Computed values

formula; system; method; remark; lower limit of log10 of the uptake rate on Cu(111) over that on chlorinated Si3N4 (150 °C); lower limit of log10 of the uptake rate on Cu(111) over that on chlorinated Si3N4 (250 °C); lower limit of log10 of the uptake rate on Cu(111) over that on chlorinated Si3N4 (350 °C); upper limit of log10 of the uptake rate on Cu(111) over that on chlorinated Si3N4 (150 °C); upper limit of log10 of the uptake rate on Cu(111) over that on chlorinated Si3N4 (250 °C); upper limit of log10 of the uptake rate on Cu(111) over that on chlorinated Si3N4 (350 °C)
bare Cu(111) versus β-Si3N4(0001) with 6.0 Cl and 6.0 NH per nm²; initial uptake of HfCl4 with no inhibitor, partial pressure of the precursor: 10 Pa; transition-state theory on optB88-vdW//r2SCAN+rVV10 (no better than guessing on published processes); "r2SCAN+rVV10 missed its lab check on sticking probabilities; first steps on ideal surfaces, not a film's selectivity; the limits are for a further step that takes 1 s or no time; this approach missed its lab check on selectivity; uptake on chlorinated Si3N4 may be too low"; 34.7; 25.8; 19.8; 42.8; 35.4; 30.4